{"formula": "GaN", "sg": "P63mc", "case": "N-site vacancy at the core of an a-type threading edge dislocation, Burgers vector 1/3⟨11-20⟩, line along [0001], glide plane (1-100), core structure: 8 ring, one defect per 10.4 Å of line", "xc": "HSE06 on r2SCAN geometries", "remark": "not checked against measurements", "lowest-formation-energy charge state in the dislocation core, E_F at midgap [e]": 1, "ground-state charge of the defect in bulk material away from the dislocation, E_F at the middle of the band gap [e]": 1, "charge transition level ε(+1/-1) at the dislocation core, relative to the bulk VBM [eV]": 1.81, "Fermi level above the bulk VBM at which the defect in the bulk changes between charge states +3 and +1 [eV]": 0.42, "Fermi level above the bulk VBM at which the defect in the bulk changes between charge states +1 and 0 [eV]": 3.10}